First-principles data

In2Ga4P3Sb3 in P3m1 by r2SCAN => E_f -0.26 eV/atom
Sc3CoGa in P63/mmc by MACE-MPA-0 (machine-learned potential) => volume per atom 19.5 Å³ per atom
Pb2GeSe4 in P21/m by HSE06 => E_f -0.46 eV/atom
C6H6IP in P21/m by optB88-vdW => computed lowest direct bandgap 2.662 eV